Computed values

Within r2SCAN, sp²-bonded amorphous BN with a single Co interstitial (net charge -1, mean of per-cell minimum-energy sites) (remark: this method missed its lab check; the glass is a bond-switching model; the guest binds to a flaw of the glass in some cells) is found to have a distance from Co to its nearest neighbor of 1.95 angstrom.
Substitutional Co on the Al site at a mixed-type threading dislocation with b = a + c in AlN in P6_3mc (b = (1/3)⟨11-23⟩, u = [0001], gliding on (1-100), lowest-energy core of those found, linear defect density 1/(10.0 Å)) was studied in r2SCAN, where its nearest-neighbour distance of Co in the bulk, charge state -1 equals 2.01 angstrom, its net charge on the cobalt atom from Löwdin population analysis, for the bulk defect with total charge -1 equals 1.23 e and its Hirshfeld magnetic moment of Co in the bulk in charge state -1 equals 2.48 μB.
an added Co atom in a-Zr2Al2O7 (net charge -1, mean of per-cell minimum-energy sites) was studied in r2SCAN (remark: this method missed its lab check; a learned potential made the glass), where its distance from Co to its nearest neighbor equals 1.90 angstrom.